Within r²SCAN+rVV10, a chlorine adatom on gold (111) is found to have a distance to the nearest Au atom (at its lowest site) of 2.64 Å, a height above the clean surface's outermost atom (at its lowest site) of 1.88 Å, a Bader charge (at its lowest site) of -0.44 e, a magnitude of its Hirshfeld spin moment (at its lowest site) of 0.00 μB and an energy in the hcp hollow less that in the fcc hollow of 0.041 eV.